Simulation summary

Crystal, Symmetry, Theory, Remark, Result
SrAuSn, "P63/mmc, no. 194", r2SCAN meta-GGA, -, ρλ along the c-axis 10.46 10⁻¹⁶ Ω m²
NbPdPt, "I4mm, no. 107", AM05, doubtful: it includes the strain energy of another functional's geometry, formation enthalpy -0.55 eV per atom